hydroxylated α-Al2O3(1-102), with 4.1 terminal OH and 4.1 bridging OH per nm², band of the bend of OH bonded to three Al (the higher in wavenumber of 2 such; 3 modes per cell) at the reacting site before the step O-H* + SiMe3(NMe2) → O-SiMe3* + HNMe2, 1.2 nm² cell by PBEsol (remark: not checked against measurements) => infrared band strength per cell for out-of-plane polarisation 12 km/mol